WC predicts that NiAgPd2In2 [P3m1] has an E_form of -0.28 eV per atom. GGA-PBEsol predicts that Ta2PdSb3 [P-4m2] has a N(E) within ~0.2 eV of EF of 0.661 states/eV per atom, a Hill shear modulus of 62.51 GPa, a Young's modulus (Voigt–Reuss–Hill average) of 164.2 GPa, an elastic modulus C11 of 192.4 GPa, an elastic modulus C12 of 131.3 GPa and an elastic modulus C13 of 105.9 GPa. r²SCAN predicts that Al8PAs4Sb3 [R3m] has a density ρ of 3.794 g cm⁻³, an average distance from each atom to its closest neighbor of 2.489 Å, a lattice constant a of 4.127 Å, a cell length c of 81.15 Å and a ⟨dNN⟩ (Al site, 4-fold coordination) of 2.533 Å. r²SCAN predicts that Sc3Cu4Si4 [Immm] has a lattice constant a of 3.945 Å, a length of lattice vector b of 6.392 Å, a cell length c of 13.05 Å, a density ρ of 5.061 g cm⁻³ and an average distance from each atom to its closest neighbor of 2.498 Å. GGA-PBEsol predicts that U2CoPtSn [Pmc21] has a magnetic moment per atom of 0.49 Bohr magnetons per atom. r²SCAN predicts that Ge4SSe2Te [R3m] has an orientationally averaged effective hole mass (harmonic average) of 0.427 mₑ. HSE gives Ca2OsBiO6 [R-3] a cell volume per atom of 13.8 Å3/atom. r²SCAN predicts that ZrGe [F-43m] has a density ρ of 4.746 g cm⁻³, an average distance from each atom to its closest neighbor of 2.650 Å, a lattice constant a of 6.121 Å and a shortest Zr nearest-neighbor distance of 2.650 Å.